Calculated properties

With PBE+D3(BJ), we obtain for orthorhombic In2B4N3P3 (space group #38) a formation energy of 0.15 eV per atom. Calculations on HfSiO4 (space group Cmmm) with r²SCAN yield a computed band gap of 2.42 eV. When HfSiO4 (amorphous) is measured, the band gap is 6.0 eV. With PET-OMAD-S (machine-learned potential), we obtain for orthorhombic SnInAu (space group #38) a shear modulus (Hill average) of 7.77 GPa, a Young's modulus (Hill average) of 22.44 GPa, a Poisson's ratio (Hill average) of 0.445, a longitudinal speed of sound in a polycrystal of 2.807 km/s, a transverse speed of sound in a polycrystal of 0.884 km/s and an elastic Debye temperature of 104.0 K. Calculations on Sc3HfRu8 (space group R3m) with BLYP (remark: doubtful: it includes the strain energy of another functional's geometry) yield a formation energy of -0.39 eV per atom. With PBEsol, we obtain for rhombohedral Ge3Si3N8 (space group #146) (biaxially strained by -1% in the (10-10) plane) (remark: doubtful) a hole mass (harmonic mean over directions) of 1.404 m_e and an energy relative to the unstrained cell of 3.040 meV/atom. Calculations on tetragonal GeSi5N8 (space group #82) (uniaxial [110] strain of -1.5%) with LDA (remark: doubtful) yield an electron effective mass of 0.62 electron masses. Calculations on rhombohedral BiCu (space group #166) (cell parameters taken from CuIn) with PBE yield a density of states within about 0.2 eV of the Fermi level of 0.311 states/eV per atom and a mean Fermi velocity of 13.81 10⁵ m/s. Calculations on tetragonal LiSbS2 (space group #123) with r²SCAN yield a density of 4.032 g/cm³, a mean distance to the nearest neighbour of 2.637 Å, a lattice constant a of 3.880 Å, a lattice constant c of 5.274 Å and a shortest distance from Li to another atom of 2.637 Å.